First-principles data

rock-salt CaS in Fm3̄m, No. 225, conduction-band electrons
functional: HSE06 with spin–orbit coupling
Seebeck coefficient at 900 K and a carrier concentration of 1e+18 cm⁻³: -639 μV K⁻¹
Seebeck coefficient at 900 K and a carrier concentration of 1e+19 cm⁻³: -441 μV K⁻¹
Seebeck coefficient at 900 K and a carrier concentration of 1e+20 cm⁻³: -248 μV K⁻¹
Seebeck coefficient at 900 K and a carrier concentration of 1e+21 cm⁻³: -89 μV K⁻¹

monoclinic Al₂Cu₂Se₃Te in C2, No. 5, conduction-band electrons
functional: r2SCAN with spin–orbit coupling
Seebeck coefficient at 900 K and a carrier concentration of 1e+18 cm⁻³: -419 μV K⁻¹
Seebeck coefficient at 900 K and a carrier concentration of 1e+19 cm⁻³: -230 μV K⁻¹
Seebeck coefficient at 900 K and a carrier concentration of 1e+20 cm⁻³: -97 μV K⁻¹